Formula	System	Theory	Remark	Result
Cl–Si(100)(2×1) with one Si–Cl bond per dimer atom	surface Si atom (bonded to 3 Si, and to C of the adsorbate; 1.9 Å below the adsorbate-free surface's top heavy atom) beside reacted AlMe2(OiPr) (split into C4H10AlClO (with Cl from the slab, with no bond to the surface) and CH3 (on Si)), at a coverage of 0.85/nm²	PBEsol ΔSCF on r2SCAN+rVV10 geometries	its lab check passed, but had no case like this; other products may be lower	binding energy Eb of the silicon 2p3/2 level with respect to the vacuum level of the surface without adsorbates (calibrated to one measured line) 105.16 eV; ΔEB(Si 2p3/2) relative to the substrate line 0.16 eV
amorphous SiO2 with 4.1 Si-CH3 per nm²	surface Si atom (bonded to 2 O and C, and to O of the adsorbate; 1.8 Å below the adsorbate-free surface's top heavy atom) beside reacted acetic acid (turned into C3H7O2 (with CH3 from the slab, on Si)), coverage 0.69 per nm²	HSE06 ΔSCF on r2SCAN+rVV10 geometries	its lab check passed, but had no case like this; one small patch, and a learned potential made the glass; other products may be lower	binding energy Eb of the silicon 2p3/2 level with respect to the vacuum level of the surface without adsorbates (calibrated to one measured line) 107.10 eV; ΔEB(Si 2p3/2) relative to the substrate line -1.01 eV
bare, unpassivated NiSi(010) (space group No. 62, Pnma setting, b shortest)	surface Si atom (bonded to 4 Ni and Si, and to C of the adsorbate; 0.2 Å above the adsorbate-free surface's top heavy atom) beside reacted AlHMe2 (split into CH4Al (on Ni and Si) and CH3 (on Si)), at a coverage of 0.89/nm²	RPBE ΔSCF on r2SCAN+rVV10 geometries	its lab check passed, but had no case like this; the thin slab distorts; the surface is metastable, as it has a lower form; other products may be lower	binding energy Eb of the silicon 2p3/2 level with respect to the Fermi energy after calibration to one experimental line 99.51 eV; ΔEB(Si 2p3/2) relative to the substrate line -0.17 eV
β-Si3N4(0001) surface with 6.0 NH2 and 6.0 NH groups per nm²	surface Si atom (bonded to 3 N, and to C of the adsorbate; 1.4 Å below the adsorbate-free surface's top heavy atom) beside reacted CO (turned into CH2NO (with NH2 from the slab, on Si)), at a coverage of 0.67/nm²	HSE06 ΔSCF on r2SCAN+rVV10 geometries	its lab check passed, but had no case like this; other products may be lower	binding energy Eb of the silicon 2p3/2 level with respect to the vacuum level of the surface without adsorbates (calibrated to one measured line) 104.64 eV; ΔEB(Si 2p3/2) relative to the substrate line -0.04 eV